{"compound": "C-type (bixbyite) In2O3(111) without adsorbates", "system": "surface In atom (bonded to 4 O, and to Cl of the adsorbate; 0.9 Å below the adsorbate-free surface's top heavy atom) beside reacted TaCl5 (split into Cl4Ta (on In and O) and Cl (on In)), adsorbed at a surface density of 0.56 × 10¹⁴ per cm²", "method": "PBEsol ΔSCF on r2SCAN+rVV10 geometries", "remark": "its lab check passed, but had no case like this; other products may be lower", "ΔBE(In 3d5/2) vs. the substrate peak [eV]": 0.44}